[LAK on r2SCAN geometries] a-GaZnO (Ga:Zn = 1:5), O atom (bonded to 1 Ga and 3 Zn; 2.89 Å from the defect) at interstitial H (charge +1; as a hydroxyl; nearest metals Ga at 2.4 Å, Zn at 2.4 Å, Zn at 2.5 Å, Ga at 2.6 Å and Zn at 2.7 Å) (remark: such values missed their lab check; a learned potential made the glass; the sign means little, as η is near 1): quadrupole coupling C_Q of ¹⁷O = -2.86 MHz
[HISS] an N vacancy near the interface of HfO2 on GaN(0001), 4.1 Å into the GaN from interface 1, the Ga face, (0001), of GaN against HfO2, at a site bonded to 4 Ga (remark: one site in one model; a metastable level in HSE06; the same calculation in HSE06 missed its lab check): transition level above valence band of GaN (+3/+2) = 1.03 eV, transition level above valence band of GaN (+2/+1) = 0.92 eV, transition level above valence band of GaN (+1/0) = 3.57 eV, transition level above valence band of GaN (0/-1) = 3.54 eV
[DFT (PBEsol)] hydroxylated α-Al2O3(0001) slab bearing 15.3 bridging OH per square nanometer of surface, band of the rock of CH3 bonded to Si (mixed with the antisymmetric Si-C stretch of CH3 bonded to Si; the 3rd highest in wavenumber of 3 such; 2 modes per cell) at the reacting site before the step O-SiMe3* + TiCl4 → O-TiCl3* + SiMe3Cl (earlier: SiMe3(NMe2) binds at O-H and loses NMe2 as HNMe2), 1.4 nm² cell (remark: not checked against measurements): infrared intensity (per cell, field normal to the surface) = 1.5 km/mol
[DD-RSH-CAM] ordered Hf0.5Zr0.5O2 (P-1), Ba-on-Hf substitution (BaHf), an ordered alloy (remark: this charge state isn't settled): distance from the Ba atom to its nearest neighbour, O (charge -2) = 2.33 Å, displacement of the Ba atom from the lattice site (charge -2) = 0.23 Å
[DFT (r2SCAN)] hexagonal La2O3 (P-3m1), Si on La's site next to interstitial H, charge 0, Cs symmetry, local vibrational mode: the 7th highest of 7, shared by the defect's H and Si (remark: its lab check passed, but had no case like this): isotope shift of the harmonic wavenumber (³⁰Si in place of ²⁸Si at the defect's Si) = -8.1 cm-1
[binary-encounter-Bethe (BEB) theory on Hartree-Fock orbitals with an ωB97M-V threshold] gaseous GeMe3(NEtMe), name: (ethylmethylamino)trimethylgermane (remark: this method missed its lab check): peak total electron-impact ionization cross section = 22.6 Å²
[r2SCAN+rVV10] hydroxylated wz-ZnO ((10-10)) with surface densities of 3.0 terminal OH, 3.0 bridging OH and 3.0 H2O per nm², reaction O-H* + Zr(NMe2)4 → O-Zr(NMe2)3* + HNMe2 (first ligand exchange), 1.34 nm² cell: length of the new Zr-O bond in the product = 2.10 Å
[r2SCAN+rVV10//rev-vdW-DF2] TiCpCl3 adsorbed on Si-terminated C54-TiSi2(111) precovered with 3.7 N(CH3)2 per nm², 1.36 nm² cell (remark: the same calculation in rev-vdW-DF2 missed its lab check on clean surfaces): adsorption energy (negative if bound) = -0.70 eV, change in adsorption energy from the clean surface (positive if weaker) = -0.11 eV
[a mean-field microkinetic model on optB88-vdW//rev-vdW-DF2 (worse than guessing on published processes)] thermal ALD of ScSi on Sc/Si-terminated ScSi(010) (axes c < a < b) from Sc(MeCp)3, then Si2Cl6, then H2, doses: 10 Pa for 2 s then 100 Pa for 10 s then 100 Pa for 10 s, with 5 s purges (remark: this model missed its lab check; the model has no silicide that is richer in Si; growth from the precursor alone may be false; the precursor already loosens a ligand as it lands; the model has no sink for the precursor's carbon, so any that stays limits growth; some by-products' volatility is assumed; no growth of ScSi, with solid ScCl3 favoured; that may be false, as this functional puts deposition too far uphill): net Sc growth per cycle (100 °C) = 0.00 atoms/nm²
[RPBE] a single Zn adatom at a B step (with a triangular microfacet) of Rh(111): energy at the step's foot relative to the terrace = -0.533 eV
[r2SCAN on HSE06 geometries] o-HfO2 (Pca21), Mg–F defect pair (MgHf–FO), charge 0, spin 1/2, on the O site with 3 Hf at a mean 2.10 Å, about C1 symmetry, nucleus: F with 2 Hf at 2.10 to 2.22 Å and 1 Mg at 2.33 Å, part of the defect, 3.06 Å from the atom with the most spin (remark: this charge is never the stable one; the electron may be partly the host's own; in a test radical the isotropic part was over 25% off the all-electron value): isotropic ¹⁹F hyperfine coupling a = -2.35 MHz, axial ¹⁹F hyperfine coupling b (A∥ = a + 2b) = 3.69 MHz
[DFT (r2SCAN)] a-In–Ga–Zn–O with cation ratio In:Ga:Zn = 3:2:1, O atom (bonded to 2 In and 2 Ga; 3.50 Å from the defect) at interstitial H (charge -1; as H on metal; nearest metals In at 1.8 Å, In at 1.9 Å, Zn at 3.0 Å, In at 3.2 Å and Ga at 3.2 Å) (remark: not checked against measurements; a learned potential made the glass; usually not the lowest form at this charge; includes a lasting rearrangement of the glass; without the cell's charged background, about 0.2 eV higher per unit of positive charge; with the core hole its sign may differ): initial-state O 1s binding-energy shift (relative to its element's mean in the defect-free film) = -0.25 eV, initial-state O 1s binding-energy shift (relative to the same atom without the defect) = -0.14 eV
[r2SCAN+rVV10] otherwise H-terminated diamond (111) surface, reaction H(g) + SiH3* → SiH2* + H2(g) (abstraction by a radical) at a surface C atom, a neighbouring C bears H, 0.88 nm² cell (remark: this method missed its lab check on barriers): activation barrier (from the adsorbed state) = 0.02 eV, transition-state energy (relative to the separated reactants) = -0.10 eV, reverse barrier (from the adsorbed products) = 0.76 eV, overall barrier (largest rise from any state to a later one, desorption included) = 0.04 eV
[DFT (r2SCAN)] Ge (Fd-3m), ordered alloy with Al on 1 of 16 Ge sites, neutral Ge15Al cell of symmetry F-43m, in shear on (111) along [11-2], other stresses relaxed: strain energy (at 1.4% shear strain) = 0.5 meV/atom, strain energy (at 3.5% shear strain) = 3.0 meV/atom, strain energy (at 7% shear strain) = 11.9 meV/atom, strain energy (at 10.5% shear strain) = 26.4 meV/atom, strain energy (at 14% shear strain) = 46.1 meV/atom, strain energy (at 17.5% shear strain) = 70.5 meV/atom
[HSE06 on r2SCAN geometries] a-InZnO (In:Zn = 1:5), In atom (with a share of the trapped electrons; neighbours O at 2.08, 2.16 and 2.24 Å; nearest metal Zn at 2.68 Å; 1.25 Å from the defect) at an O vacancy (charge 0; the missing O was bonded to 2 In and 2 Zn; nearest metals In at 1.2 Å, Zn at 2.0 Å, In at 2.5 Å, Zn at 2.7 Å and Zn at 3.6 Å) (remark: such values missed their lab check, which had only other elements; a learned potential made the glass): quadrupole coupling C_Q of ¹¹⁵In = 283 MHz, field-gradient asymmetry η = 0.83
[HISS] Ga DB (N_3 back-bonds) with added Cl, SiO2 on polar GaN, near-interface, 0.6 Å into the GaN from interface 1, the Ga face, (0001), of GaN against SiO2 (remark: one site in one model; the site was built around H, so may be tight; a lower structure may be missing; the passivant doesn't stay bonded at the defect; the defect moves or rebonds away from this site; not checked against measurements): binding energy (positive if bound) relative to a free Cl atom (charge 0 before and after) = 3.88 eV, binding energy (positive if bound) relative to a free Cl atom (charge -1 before and after) = 4.02 eV, binding energy (positive if bound) relative to a free Cl atom (Fermi level at mid-gap of GaN) = 2.50 eV, binding energy (positive if bound) relative to a free Cl atom (Fermi level at the CBM of GaN) = 3.89 eV